Relaxed structures from a DFT study of interstitial H in GaAlSb2 (P-4m2)

They can include metastable forms and reference structures, such as a clean host or a free molecule. Learned potentials proposed many of the starting structures, and made any amorphous part.

A periodic cell (Al12Ga12HSb24, charge +1), relaxed in r2SCAN+rVV10 with forces of up to 0.36 eV/Å left:
49
Lattice="-4.3383 -8.6766 -6.1288 4.3383 -8.6766 6.1288 -8.6766 4.3383 6.1288" pbc="T T T"
Al -6.604 -6.477 -2.975
Sb -2.192 -13.022 -1.537
Sb -6.496 -8.679 -1.517
Sb -2.171 -8.692 -1.513
Sb -6.529 -4.298 -1.478
Sb -2.161 -4.312 -1.49
Ga -4.349 -13.001 0.001
Ga -4.336 -8.676 0.017
Ga -4.34 -4.348 0.023
Ga -8.69 -4.343 0.055
H -0.078 -16.312 0.792
Sb -4.338 -10.847 1.527
Sb -0.018 -10.814 1.512
Sb -8.663 -6.529 1.521
Sb -4.329 -6.514 1.532
Sb 0 -6.515 1.524
Sb -8.674 -2.155 1.525
Sb -4.345 -2.177 1.526
Sb 0.009 -2.236 1.568
Sb -0.008 -14.863 1.75
Al -6.522 -10.831 3.044
Al -2.177 -10.835 3.073
Al -10.812 -6.507 3.07
Al -6.499 -6.511 3.067
Al -2.162 -6.499 3.071
Al -10.764 -2.159 3.148
Al -6.508 -2.179 3.072
Al -2.19 -2.161 3.071
Sb 2.102 -8.691 4.546
Sb -6.448 -13.024 4.552
Sb -6.497 -8.682 4.599
Sb -2.171 -8.668 4.601
Sb -6.505 -4.347 4.601
Sb -2.168 -4.33 4.599
Sb -6.505 -0.006 4.595
Ga -8.68 3.945 5.852
Ga -4.334 -8.669 6.129
Ga -0.019 -8.697 6.143
Ga -8.688 -8.579 6.066
Ga -8.667 -4.318 6.124
Ga -4.336 -4.344 6.122
Ga -8.656 -0.028 6.139
Ga -4.34 -0.008 6.117
Sb -4.34 -6.508 7.643
Sb 0.007 -6.511 7.621
Sb -4.34 -2.175 7.633
Al -6.522 -6.535 9.158
Al -2.157 -6.537 9.162
Al -6.497 -2.159 9.172

A periodic cell (Al12Ga12HSb24, charge -1), relaxed in r2SCAN+rVV10 with forces of up to 0.15 eV/Å left:
49
Lattice="-4.3383 -8.6766 -6.1288 4.3383 -8.6766 6.1288 -8.6766 4.3383 6.1288" pbc="T T T"
Al -6.522 -6.52 -3.067
Sb -2.185 -12.797 -1.681
Sb -2.182 -4.554 -1.681
Sb -6.469 -4.343 -1.558
Sb -6.529 -8.684 -1.505
Sb -2.213 -8.676 -1.237
Ga -0.098 -12.988 -0.056
Ga -4.273 -4.36 -0.053
Ga -0.089 -4.373 -0.062
Ga -4.275 -13.008 -0.048
Ga -8.613 -4.333 -0.021
Ga -4.438 -8.684 0.144
Ga 0.026 -8.67 0.134
Sb -0.079 -15.18 1.457
Sb -8.643 -6.493 1.503
Sb -8.646 -2.176 1.508
Sb -4.339 -2.196 1.509
Sb -0.085 -2.204 1.477
Sb -4.384 -10.895 1.576
Sb 0.012 -10.88 1.554
Sb -4.376 -6.472 1.575
Sb 0 -6.467 1.568
H -10.877 -4.343 2.006
Al -10.884 -5.964 2.818
Al -10.886 -2.681 2.838
Al -6.539 -10.882 3.123
Al 2.151 -10.928 3.13
Al -2.176 -10.839 3.065
Al -6.535 -6.496 3.116
Al -2.186 -6.5 3.089
Al 2.15 -6.425 3.134
Al -6.501 -2.171 3.069
Al -2.195 -2.186 3.086
Sb -6.532 -8.684 4.628
Sb -2.196 -8.677 4.619
Sb 2.111 -8.68 4.555
Sb -6.548 -4.321 4.64
Sb -2.188 -4.342 4.643
Sb -6.525 0.001 4.607
Sb -6.53 -13.035 4.672
Ga -0.015 -8.682 6.141
Ga 4.239 -8.696 6.122
Ga -4.364 -8.661 6.16
Ga -4.369 -4.336 6.165
Ga -4.367 -0.017 6.154
Sb -0.009 -6.497 7.64
Sb -4.363 -6.501 7.69
Sb -4.365 -2.174 7.693
Al -2.17 -6.489 9.207

A periodic cell (Al12Ga12HSb24, atomic moments summing to 0.5 μB), relaxed in r2SCAN+rVV10 with forces of up to 0.42 eV/Å left:
49
Lattice="-4.3383 -8.6766 -6.1288 4.3383 -8.6766 6.1288 -8.6766 4.3383 6.1288" pbc="T T T"
Al -6.597 -6.47 -2.982
Al -2.116 -6.459 -2.964
Sb -2.194 -13.035 -1.546
Sb -6.499 -8.686 -1.533
Sb -2.163 -8.682 -1.527
Sb -6.554 -4.309 -1.461
Sb -2.136 -4.297 -1.466
Ga -4.33 -8.682 0.002
Ga -4.34 -4.344 0.009
Ga 0.022 -4.345 0.039
Ga -8.715 -4.33 0.053
H 0.01 -16.305 0.762
Sb -4.339 -10.854 1.52
Sb -0.019 -10.807 1.488
Sb -8.678 -6.528 1.524
Sb -4.333 -6.514 1.522
Sb 0.003 -6.51 1.523
Sb -8.704 -2.152 1.539
Sb -4.347 -2.18 1.528
Sb 0.01 -2.212 1.54
Sb -0.014 -14.687 1.859
Al -6.516 -10.868 3.051
Al -2.169 -10.863 3.063
Al -10.839 -6.515 3.07
Al -6.504 -6.522 3.059
Al -2.165 -6.515 3.068
Al -6.518 -2.178 3.065
Al -2.173 -2.175 3.058
Sb -6.466 -13.064 4.542
Sb 2.139 -8.732 4.537
Sb -6.509 -8.699 4.585
Sb -2.167 -8.693 4.594
Sb -6.508 -4.351 4.591
Sb -2.169 -4.342 4.596
Sb -6.515 -0.014 4.603
Ga -8.672 4.095 5.952
Ga -4.341 -8.684 6.114
Ga 0.014 -8.715 6.111
Ga -8.697 -8.584 6.065
Ga -4.338 -4.353 6.122
Ga -8.667 -4.304 6.129
Ga -0.006 -4.343 6.132
Ga -4.34 -0.013 6.117
Sb -4.341 -6.526 7.635
Sb 0.011 -6.54 7.613
Sb -4.341 -2.183 7.638
Al -6.53 -6.55 9.147
Al -2.152 -6.552 9.154
Al -6.504 -2.193 9.183

A periodic cell (Al12Ga12HSb24, charge +1), relaxed in r2SCAN+rVV10 with forces of up to 0.54 eV/Å left:
49
Lattice="-4.3383 -8.6766 -6.1288 4.3383 -8.6766 6.1288 -8.6766 4.3383 6.1288" pbc="T T T"
Al -2.193 -10.87 -3.088
Al -6.518 -6.509 -3.11
Sb -6.572 -8.691 -1.588
Sb -2.099 -8.67 -1.597
Sb -2.166 -13.024 -1.539
Sb -6.503 -4.383 -1.516
Sb -2.172 -4.348 -1.55
Ga -4.333 -8.327 -0.286
Ga -8.682 -4.354 -0.003
Ga -4.325 -4.343 -0.006
Ga -0.024 -0.023 -0.006
H -4.342 -9.865 0.614
Sb 0.001 -15.204 1.5
Sb 0.001 -10.865 1.496
Sb -8.692 -6.523 1.512
Sb 0.006 -6.511 1.503
Sb -8.655 -2.176 1.486
Sb -4.336 -2.196 1.511
Sb -0.009 -2.193 1.498
Sb -4.335 -6.484 1.554
Sb -4.35 -11.197 1.714
Al -2.16 -2.211 3.04
Al -10.824 -2.149 3.01
Al -6.604 -10.867 3.116
Al -2.094 -10.872 3.115
Al -6.537 -6.523 3.057
Al -2.138 -6.527 3.054
Al -6.505 -2.185 3.052
Sb -6.521 -13.052 4.612
Sb -6.509 -8.68 4.595
Sb -2.171 -8.683 4.592
Sb 2.164 -8.688 4.581
Sb -6.509 -4.354 4.585
Sb -2.193 -4.362 4.591
Sb -6.516 -0.017 4.582
Ga -8.679 -8.698 6.12
Ga -4.336 -8.686 6.111
Ga 0.003 -8.733 6.107
Ga -0.014 -4.492 6.067
Ga -4.353 -4.37 6.123
Ga -8.657 -4.342 6.136
Ga -8.683 -0.017 6.106
Ga -4.367 -0.007 6.129
Sb -0.016 -6.591 7.634
Sb -4.344 -6.529 7.638
Sb -4.356 -2.19 7.621
Al -6.511 -6.515 9.178
Al -2.181 -6.528 9.181
Al -6.512 -2.176 9.182

A periodic cell (Al12Ga12HSb24, charge +1), relaxed in r2SCAN+rVV10 with forces of up to 0.26 eV/Å left:
49
Lattice="-4.3383 -8.6766 -6.1288 4.3383 -8.6766 6.1288 -8.6766 4.3383 6.1288" pbc="T T T"
Al -6.489 -6.49 -3.083
Al -2.191 -6.476 -3.076
Sb -6.577 -4.296 -1.58
Sb -2.094 -4.273 -1.589
Sb -2.173 -12.973 -1.545
Sb -6.522 -8.645 -1.534
Sb -2.16 -8.636 -1.532
Ga -4.336 -3.948 -0.28
Ga -4.346 -8.815 -0.053
Ga -0.014 -12.982 -0.013
Ga -8.682 -8.658 -0.002
Ga -8.71 -4.294 0.009
H -4.291 -5.542 0.511
Sb 0 -15.146 1.5
Sb -4.348 -10.908 1.517
Sb 0.007 -10.817 1.505
Sb -8.69 -6.476 1.494
Sb 0.015 -6.473 1.5
Sb -8.691 -2.134 1.52
Sb 0.008 -2.122 1.51
Sb -4.337 -2.115 1.566
Sb -4.336 -6.825 1.707
Al -2.172 -10.793 3.026
Al -6.514 -10.815 3.059
Al -10.845 -6.461 3.057
Al -6.591 -6.469 3.105
Al -2.084 -6.481 3.115
Al -6.539 -2.131 3.069
Al -2.136 -2.137 3.063
Sb -6.517 -12.979 4.588
Sb -6.507 -8.655 4.607
Sb -2.161 -8.667 4.619
Sb 2.173 -8.634 4.592
Sb -6.502 -4.292 4.599
Sb -2.163 -4.295 4.599
Sb -6.503 0.039 4.593
Ga -8.677 -12.978 6.118
Ga 0.016 -8.654 6.131
Ga -4.338 -8.641 6.133
Ga 0.01 -4.372 6.115
Ga -8.672 -4.31 6.126
Ga -4.33 -4.3 6.119
Ga -8.651 0.049 6.143
Sb -4.314 -6.464 7.624
Sb -4.337 -2.142 7.643
Sb 0.007 -6.507 7.653
Al -6.484 -6.431 9.148
Al -2.164 -6.471 9.188
Al -6.502 -2.126 9.187

A periodic cell (Al12Ga12HSb24, atomic moments summing to 0.5 μB), relaxed in r2SCAN+rVV10:
49
Lattice="-4.3383 -8.6766 -6.1288 4.3383 -8.6766 6.1288 -8.6766 4.3383 6.1288" pbc="T T T"
Al -2.199 -10.797 -3.068
Al -6.465 -6.462 -3.092
Sb -6.498 -4.3 -1.555
Sb -2.124 -4.306 -1.551
Sb -2.138 -12.973 -1.542
Sb -6.449 -8.581 -1.505
Sb -2.138 -8.634 -1.528
Ga -4.308 -4.359 -0.068
Ga -4.29 -12.981 0.004
Ga -8.635 -8.61 -0.009
Ga -4.289 -8.632 0.021
Ga -12.997 -4.321 0.019
Ga -8.656 -4.291 0.002
Sb -4.364 -2.127 1.371
Sb 0.038 -15.136 1.496
Sb -4.31 -10.812 1.52
Sb 0.034 -10.8 1.501
Sb -8.689 -6.454 1.527
Sb -4.32 -6.464 1.529
Sb 0.034 -6.468 1.502
Sb -8.641 -2.13 1.523
Sb -0.081 -2.13 1.573
Al -2.132 -10.804 3.048
Al -2.133 -6.468 3.047
Al -10.815 -2.138 3.049
Al -6.44 -2.115 3.05
Al -6.487 -10.814 3.062
Al -6.507 -6.461 3.057
Al -2.329 -2.123 3.176
H -3.96 -2.026 3.831
Sb -6.492 -12.98 4.608
Sb -6.473 -8.636 4.583
Sb -2.161 -8.636 4.577
Sb 2.22 -8.622 4.568
Sb -6.456 -4.291 4.581
Sb -2.118 -4.338 4.617
Sb -6.473 0.049 4.602
Ga -8.642 -8.627 6.107
Ga -4.318 -8.643 6.13
Ga 0.036 -8.578 6.056
Ga -8.628 -4.292 6.104
Ga -4.297 -4.316 6.121
Ga -8.65 0.062 6.143
Sb -4.312 -6.477 7.65
Sb 0.028 -6.474 7.65
Sb -4.293 -2.125 7.614
Al -6.484 -6.468 9.184
Al -2.146 -6.466 9.194
Al -6.461 -2.115 9.161

A periodic cell (Al12Ga12HSb24, atomic moments summing to 0.5 μB), relaxed in r2SCAN+rVV10 with forces of up to 0.14 eV/Å left:
49
Lattice="-4.3383 -8.6766 -6.1288 4.3383 -8.6766 6.1288 -8.6766 4.3383 6.1288" pbc="T T T"
Al -2.199 -10.856 -3.062
Al -2.224 -6.503 -3.059
Al -6.387 -6.425 -3.037
H -5.014 -5.359 -2.725
Sb -2.182 -13.026 -1.534
Sb -2.179 -8.683 -1.532
Sb -6.473 -8.612 -1.519
Sb -2.227 -4.342 -1.52
Sb -6.604 -4.271 -1.414
Ga -0.009 -13.06 -0.014
Ga -4.334 -12.996 0.013
Ga -4.322 -8.659 0.026
Ga -0.018 -8.72 0.006
Ga -8.669 -8.638 -0.011
Ga -0.039 -4.378 -0.008
Ga -4.372 -4.295 0.039
Ga -8.775 -4.294 0.114
Sb 0.037 -15.304 1.399
Sb -0.015 -10.901 1.521
Sb -4.326 -10.831 1.539
Sb -4.336 -6.484 1.538
Sb -0.011 -6.542 1.515
Sb -0.017 -2.204 1.498
Sb -8.691 -6.503 1.558
Sb -8.7 -2.109 1.583
Sb -4.341 -2.139 1.563
Al -6.506 -10.829 3.065
Al -2.164 -10.829 3.098
Al -6.506 -6.494 3.079
Al -2.164 -6.478 3.082
Al -6.512 -2.155 3.101
Al -2.157 -2.118 3.081
Sb 2.144 -8.701 4.547
Sb -6.481 -13.026 4.561
Sb -6.504 -8.668 4.607
Sb -2.146 -8.648 4.624
Sb -6.513 -4.336 4.623
Sb -2.162 -4.3 4.611
Sb -6.521 0.016 4.619
Ga -4.331 -8.658 6.131
Ga 0.033 -8.659 6.149
Ga -4.333 -4.324 6.138
Sb -4.329 -2.139 7.638
Sb -4.309 -6.497 7.655
Sb 0.086 -6.48 7.665
Al -6.508 -6.536 9.17
Al -2.111 -6.52 9.173
Al -6.508 -2.168 9.173
Ga -4.338 -4.448 12.139

A periodic cell (Al12Ga12HSb24, charge -1), relaxed in r2SCAN+rVV10 with forces of up to 0.16 eV/Å left:
49
Lattice="-4.3383 -8.6766 -6.1288 4.3383 -8.6766 6.1288 -8.6766 4.3383 6.1288" pbc="T T T"
Al -5.932 -6.504 -2.784
Al -2.691 -6.507 -2.807
H -4.319 -6.499 -1.968
Sb -2.195 -13.008 -1.556
Sb -6.459 -8.745 -1.467
Sb -2.163 -8.745 -1.493
Sb -2.166 -4.266 -1.499
Sb -6.489 -4.288 -1.429
Ga -8.66 -8.682 0.004
Ga -4.285 -13.111 0.117
Ga -4.305 -8.76 0.064
Ga -8.686 -4.263 0.088
Ga -4.305 -4.26 0.055
Sb 0.019 -15.184 1.25
Sb 0.021 -10.876 1.511
Sb -8.651 -6.507 1.519
Sb -4.284 -6.508 1.494
Sb 0.005 -6.518 1.525
Sb -0.013 -2.159 1.512
Sb -4.291 -10.9 1.595
Sb -4.344 -2.142 1.612
Sb -8.883 -2.171 1.712
Al -10.844 -6.514 3.035
Al -6.453 -6.502 3.037
Al -6.485 -10.868 3.093
Al -2.115 -10.847 3.124
Al -2.159 -6.539 3.105
Al -6.581 -2.17 3.061
Al -2.149 -2.205 3.113
Sb -6.461 -13.061 4.588
Sb -6.436 -8.662 4.575
Sb 2.133 -8.701 4.57
Sb -6.482 -4.345 4.599
Sb -6.495 -0.007 4.607
Sb -2.136 -8.69 4.681
Sb -2.103 -4.374 4.652
Ga -8.655 -8.621 6.004
Ga -8.649 -4.355 6.136
Ga -4.309 -4.352 6.129
Ga -8.663 0 6.133
Ga -4.327 -8.757 6.214
Ga 0.041 -8.627 6.237
Sb -4.263 -6.52 7.651
Sb -4.312 -2.181 7.66
Sb 0.269 -6.537 7.842
Al -6.464 -6.506 9.152
Al -2.047 -6.533 9.155
Al -6.494 -2.178 9.19
Ga -4.337 -4.403 12.143

A periodic cell (Al12Ga12HSb24, charge -1), relaxed in r2SCAN+rVV10 with forces of up to 0.17 eV/Å left:
49
Lattice="-4.3383 -8.6766 -6.1288 4.3383 -8.6766 6.1288 -8.6766 4.3383 6.1288" pbc="T T T"
Al -2.151 -10.766 -2.984
Al -6.487 -6.55 -3.033
Sb -2.146 -8.454 -1.689
Sb -2.189 -13.021 -1.565
Sb -6.478 -8.703 -1.477
Sb -6.476 -4.369 -1.5
Sb -2.175 -4.334 -1.261
Ga -0.078 -8.692 -0.052
Ga -0.057 -13.068 0.001
Ga -4.308 -13.047 0.029
Ga -8.656 -8.699 0.046
Ga -4.218 -8.696 -0.045
Ga -8.65 -4.381 0.027
Ga -4.385 -4.373 0.145
Ga 0.054 -4.364 0.123
Sb -0.048 -15.258 1.476
Sb -4.308 -10.857 1.519
Sb -0.04 -10.876 1.474
Sb 0.046 -6.57 1.549
Sb -8.594 -2.185 1.507
Sb -4.337 -6.582 1.581
Sb -8.663 -6.533 1.573
Sb -4.335 -2.161 1.581
Sb 0.037 -2.168 1.573
Al -10.845 -1.539 2.738
Al -2.148 -10.878 3.074
Al -6.469 -10.849 3.084
Al -6.496 -6.561 3.128
Al 2.186 -6.58 3.122
Al -2.132 -6.517 3.072
Al -6.492 -2.184 3.128
Al -2.147 -2.182 3.099
Sb 2.19 -8.859 4.482
Sb -6.477 -13.036 4.615
Sb -2.098 -8.697 4.578
Sb -6.5 -4.37 4.642
Sb -2.147 -4.36 4.631
Sb -6.49 -8.718 4.675
Sb -6.499 -0.01 4.65
Ga -4.242 -8.699 6.117
Ga 0.083 -8.721 6.096
Ga -8.709 4.265 6.077
Ga -4.322 -4.358 6.162
Sb -4.275 -6.541 7.65
Sb 0.038 -6.561 7.656
Sb -4.32 -2.194 7.692
H -6.499 -8.672 8.089
Al -6.511 -6.888 9.045
Al -2.127 -6.533 9.21

A periodic cell (Al12Ga12HSb24, charge +1), relaxed in r2SCAN+rVV10 with forces of up to 0.49 eV/Å left:
49
Lattice="-4.3383 -8.6766 -6.1288 4.3383 -8.6766 6.1288 -8.6766 4.3383 6.1288" pbc="T T T"
Ga -4.348 -8.695 -6.085
Al -2.171 -10.859 -3.053
Al -6.498 -6.483 -3.079
Sb -6.561 -8.663 -1.557
Sb -2.084 -8.666 -1.555
Sb -2.149 -13.016 -1.509
Sb -6.482 -4.358 -1.485
Sb -2.152 -4.339 -1.515
Ga -4.32 -8.33 -0.246
Ga -8.665 -4.34 0.025
Ga -4.303 -4.343 0.03
Ga -8.679 -8.67 0.052
H -4.443 -9.875 0.627
Sb 0.02 -15.186 1.533
Sb 0.03 -10.858 1.528
Sb -8.667 -6.502 1.549
Sb 0.026 -6.502 1.533
Sb -8.637 -2.172 1.529
Sb 0.009 -2.191 1.539
Sb -4.317 -6.485 1.589
Sb -4.319 -2.195 1.55
Sb -4.334 -11.191 1.749
Al -2.071 -10.844 3.14
Al -6.515 -6.516 3.097
Al -2.118 -6.51 3.088
Al -6.486 -2.174 3.091
Al -2.144 -2.188 3.079
Al -10.81 -2.143 3.051
Al -6.581 -10.87 3.163
Sb -6.475 -8.675 4.633
Sb -2.144 -8.665 4.631
Sb 2.189 -8.677 4.616
Sb -6.488 -4.344 4.62
Sb -2.168 -4.344 4.623
Sb -6.485 -0.01 4.625
Sb -6.514 -13.052 4.657
Ga -8.657 -8.687 6.142
Ga 0.032 -8.734 6.147
Ga 0.009 -4.492 6.104
Ga -8.661 -0.008 6.136
Ga -4.306 -8.679 6.157
Ga -4.329 -4.359 6.155
Ga -8.636 -4.337 6.169
Sb 0.003 -6.59 7.672
Sb -4.322 -6.516 7.674
Sb -4.327 -2.185 7.659
Al -6.487 -6.504 9.215
Al -2.161 -6.522 9.221
Al -6.49 -2.168 9.212

A periodic cell (Al12Ga12HSb24, charge +1), relaxed in r2SCAN+rVV10:
49
Lattice="-4.3383 -8.6766 -6.1288 4.3383 -8.6766 6.1288 -8.6766 4.3383 6.1288" pbc="T T T"
Al -6.473 -6.523 -3.058
Al -2.161 -10.886 -3.039
Sb -2.136 -13.049 -1.504
Sb -6.429 -8.714 -1.535
Sb -2.142 -8.715 -1.51
Sb -6.481 -4.367 -1.512
Sb -2.146 -4.378 -1.511
Ga -8.669 -8.338 -0.248
Ga -4.307 -13.053 0.022
Ga -4.287 -8.697 0.043
Ga 0.012 -8.723 0.029
Ga -12.989 -4.363 0.034
Ga -4.315 -4.369 0.011
Ga 0.007 -4.358 0.032
Ga -8.648 -4.329 0.007
Sb 0.035 -15.209 1.537
Sb -4.291 -10.878 1.527
Sb 0.025 -10.883 1.547
Sb -4.297 -6.527 1.536
Sb 0.032 -6.544 1.523
Sb -8.663 -2.186 1.533
Sb -4.327 -2.216 1.543
Sb 0.024 -2.197 1.543
Sb -8.649 -6.466 1.568
Al -2.137 -10.873 3.09
Al -6.403 -10.827 3.123
Al -6.454 -6.518 3.075
Al -2.13 -6.539 3.076
Al -10.821 -2.207 3.088
Al -6.491 -2.205 3.062
Al -2.158 -2.213 3.066
Al 2.089 -6.601 3.198
Sb -6.559 0.004 4.543
Sb -6.491 -13.026 4.618
Sb -6.481 -8.663 4.633
Sb -2.146 -8.703 4.617
Sb -6.516 -4.353 4.61
Sb -2.123 -4.369 4.606
Sb 2.164 -8.767 4.688
Ga -4.304 -8.707 6.146
Ga -4.323 -4.444 6.064
Ga -8.651 -8.705 6.156
Ga -0.012 -8.721 6.184
H -4.69 -1.044 6.938
Sb -4.331 -6.542 7.651
Sb 0.03 -6.539 7.668
Sb -4.35 -2.505 7.889
Al -6.487 -6.548 9.217
Al -2.158 -6.481 9.164

A periodic cell (Al12Ga12HSb24, atomic moments summing to 0.5 μB), relaxed in r2SCAN+rVV10:
49
Lattice="-4.3383 -8.6766 -6.1288 4.3383 -8.6766 6.1288 -8.6766 4.3383 6.1288" pbc="T T T"
Al -6.502 -6.494 -3.069
Sb -2.18 -8.697 -1.574
Sb -2.194 -13.012 -1.536
Sb -6.496 -8.667 -1.541
Sb -2.171 -4.363 -1.536
Sb -6.501 -4.314 -1.548
Ga -0.013 -13.059 -0.019
Ga -4.344 -13.004 0.016
Ga -4.326 -8.682 -0.011
Ga -8.667 -4.341 -0.016
Ga -4.34 -4.344 -0.011
Ga -0.003 -0.047 -0.003
Sb 0.055 -6.605 1.429
Sb -0.003 -15.222 1.502
Sb -0.005 -10.898 1.505
Sb -4.336 -10.835 1.526
Sb -8.667 -6.51 1.504
Sb -4.322 -6.513 1.499
Sb -8.665 -2.168 1.495
Sb -4.324 -2.177 1.507
Sb -0.013 -2.227 1.504
H -1.39 -4.982 2.285
Al -10.85 -6.526 3.028
Al -6.489 -6.526 3.039
Al -2.144 -6.371 3.018
Al -10.841 -2.176 3.034
Al -6.496 -2.171 3.038
Al 2.156 -10.869 3.063
Al -6.509 -10.846 3.067
Al -2.164 -10.807 3.061
Al 2.154 -6.508 3.078
Al -2.169 -2.185 3.08
Sb -6.508 -13.023 4.596
Sb -6.508 -8.679 4.596
Sb 2.17 -8.693 4.588
Sb -2.147 -8.604 4.558
Sb -6.485 -4.351 4.562
Sb -6.483 0 4.565
Sb -2.23 -4.294 4.703
Ga -8.671 -4.453 6.043
Ga -4.319 -8.668 6.102
Ga 0.003 -8.679 6.118
Ga -8.651 -0.045 6.086
Ga -4.33 0.003 6.112
Ga -4.402 -4.329 6.206
Sb 0.012 -6.509 7.639
Sb -4.35 -6.526 7.662
Sb -4.357 -2.14 7.672
Al -2.159 -6.501 9.175

A periodic cell (Al12Ga12HSb24, atomic moments summing to 0.5 μB), relaxed in r2SCAN+rVV10 with forces of up to 0.11 eV/Å left:
49
Lattice="-4.3383 -8.6766 -6.1288 4.3383 -8.6766 6.1288 -8.6766 4.3383 6.1288" pbc="T T T"
Al -6.482 -6.531 -3.093
Sb -6.485 -4.362 -1.57
Sb -2.111 -4.353 -1.564
Sb -2.143 -13.017 -1.525
Sb -6.511 -8.684 -1.535
Sb -2.137 -8.672 -1.525
Ga -4.296 -4.465 -0.087
Ga -8.656 -8.66 0.024
Ga -4.327 -8.729 -0.018
Ga -12.975 -4.329 -0.004
Ga -8.623 -4.33 0.001
Ga -0.048 -4.328 0.101
Sb -4.26 -2.276 1.425
Sb 0.045 -15.179 1.515
Sb -4.311 -10.893 1.504
Sb 0.046 -10.837 1.502
Sb -4.312 -6.568 1.505
Sb -8.647 -6.488 1.533
Sb 0.018 -6.528 1.548
Sb -8.6 -2.156 1.514
Sb 0.011 -2.134 1.556
H -5.478 -0.667 2.577
Al -2.134 -10.857 3.038
Al -10.78 -2.185 3.041
Al -6.424 -2.033 3.047
Al -6.465 -10.818 3.071
Al -10.817 -6.502 3.076
Al -6.47 -6.458 3.062
Al -2.156 -6.536 3.071
Al -2.166 -2.179 3.076
Sb -6.462 -12.987 4.607
Sb -2.144 -8.706 4.597
Sb 2.225 -8.676 4.577
Sb -6.47 -8.635 4.594
Sb -2.139 -4.358 4.594
Sb -6.447 -4.261 4.57
Sb -6.553 0.065 4.721
Ga -8.642 -8.674 6.122
Ga -4.307 -8.665 6.129
Ga 0.053 -8.727 6.094
Ga 0.024 -4.399 6.133
Ga -8.623 -4.324 6.107
Ga -4.301 -4.326 6.131
Sb 0.013 -6.577 7.647
Sb -4.294 -6.498 7.646
Sb -4.295 -2.16 7.656
Al -6.466 -6.507 9.178
Al -2.14 -6.5 9.224
Al -6.468 -2.16 9.19

A periodic cell (Al12Ga12HSb24, charge -1), relaxed in r2SCAN+rVV10 with forces of up to 0.28 eV/Å left:
49
Lattice="-4.3383 -8.6766 -6.1288 4.3383 -8.6766 6.1288 -8.6766 4.3383 6.1288" pbc="T T T"
Al -2.177 -10.757 -2.993
Al -6.526 -6.563 -3.038
Sb -2.176 -8.442 -1.704
Sb -2.203 -13.001 -1.559
Sb -6.515 -8.714 -1.48
Sb -6.503 -4.379 -1.517
Sb -2.204 -4.305 -1.343
Ga -4.246 -8.708 -0.063
Ga -0.111 -8.719 -0.07
Ga -0.053 -13.085 0.005
Ga -8.676 -4.406 0.008
Ga -0.043 -0.086 -0.036
Ga -4.393 -4.388 0.105
Ga 0.006 -4.376 0.076
Sb -0.087 -15.278 1.479
Sb -4.329 -10.866 1.508
Sb -0.05 -10.887 1.477
Sb 0.009 -6.578 1.516
Sb -8.604 -2.224 1.494
Sb -8.692 -6.55 1.56
Sb -4.356 -6.589 1.56
Sb -4.355 -2.183 1.561
Sb 0.012 -2.197 1.557
Al -10.864 -1.514 2.66
Al -6.496 -10.863 3.066
Al -2.171 -10.881 3.066
Al -6.518 -6.563 3.105
Al -2.156 -6.524 3.059
Al 2.146 -6.535 3.097
Al -6.507 -2.205 3.115
Al -2.171 -2.187 3.085
Sb 2.155 -8.772 4.529
Sb -6.51 -13.044 4.603
Sb -6.512 -8.728 4.648
Sb -2.144 -8.697 4.577
Sb -6.524 -4.383 4.636
Sb -2.176 -4.365 4.614
Sb -6.532 -0.022 4.628
Ga -4.294 -8.723 6.127
Ga 0.023 -8.719 6.112
Ga 0.001 -4.375 6.14
Ga -4.345 -4.373 6.157
Ga -4.36 -0.041 6.164
Sb -4.329 -6.552 7.651
Sb -0.002 -6.556 7.654
Sb -4.353 -2.208 7.684
H -6.542 -8.766 7.948
Al -6.544 -6.695 9.119
Al -2.171 -6.539 9.198
